r²SCAN run on LiAgO2 (P42/mmc) finished: basal-plane hole effective mass = 1.7 mₑ
r2SCAN+SOC run on SrCaHfTiO6 (F-43m) finished: energy separation between the VBM and the split-off band = 0.018 eV, magnitude of the valence-band spin splitting = 0.00 meV, conduction-band split-off energy = 0.081 eV, spin splitting of the conduction band = 0.00 meV